Computed values

PET-OMat-S (machine-learned potential) run on ordered Hf0.2Zr0.8Zn in No. 123 (remark: without LO-TO splitting) finished: highest phonon wavenumber at q = 0 (without LO–TO splitting) = 191 cm^-1
r²SCAN run on CaRh3Ge2 in No. 191, uniaxially strained by -3% along [0001] finished: V/N = 16.9 Å³ per atom
DD-r²SCANH run on C18H14O2Se2 in No. 2, -0.75% (010) biaxial strain (remark: doubtful: the k-mesh, or the interpolation on it, may be too coarse) finished: calculated smallest direct gap = 1.579 eV
r²SCAN run on iridium diboride in No. 59 finished: V/N = 9.6 Å³ per atom
r²SCAN+rVV10 run on AgNi2AlTe4 in No. 121 finished: DOS near EF (about ±0.2 eV) = 0.650 states/eV per atom
HSE06 run on molybdenum(III) bromide in No. 221 (remark: not the ground state; doubtful: the result may owe much to the strain of another method's geometry) finished: net magnetization = 0.75 Bohr magnetons per atom
r²SCAN run on V4NiGaC2 in No. 187 finished: V/N = 11.3 Å³ per atom
PBEsol run on CaAl2S4 in I422, +1.6% uniaxial strain along [100], other dimensions held finished: static εr = 13.0
r²SCAN+rVV10 run on VFe3 in No. 139 (remark: doubtful) finished: DOS near EF (about ±0.2 eV) = 0.436 states/eV per atom, mean magnitude of the group velocity on the Fermi surface = 4.470 10⁵ m/s, near-EF spin polarization = -38.12 %, highest spin magnetic moment among all atomic sites = 2.688 Bohr magnetons
PBEsol run on CsRbMgCrH6 in No. 156, ferromagnetic (10-11) sheets with alternating magnetization finished: net magnetization = 0.00 Bohr magnetons per atom
HSE06 run on Mg2Pt4B in No. 65, pressurized to 12 GPa finished: DOS near EF (about ±0.2 eV) = 0.217 states/eV per atom
PET-OMAD-S (machine-learned potential) run on Cu2InAlSe4 in Aem2 finished: formation enthalpy = -0.47 eV atom⁻¹
PBEsol run on Tl2AuI3Br2 in P-1 finished: formation enthalpy = -0.56 eV atom⁻¹
PBEsol+SOC run on Cs2KVI6 in No. 225 finished: calculated E_gap = 0.00 eV
r²SCAN+D3(BJ) run on C8H18N4O6 in No. 14 finished: smallest first-neighbour distance of hydrogen = 1.016 Å, longest H bond length in the first coordination shell = 1.093 Å
r²SCAN run on Cs4TaV3N8 in No. 115, in the Cs4TaNb3N8 lattice finished: mean nearest-neighbour (NN) spacing = 2.305 Å, average distance from the V site to its 4 nearest neighbors = 1.877 Å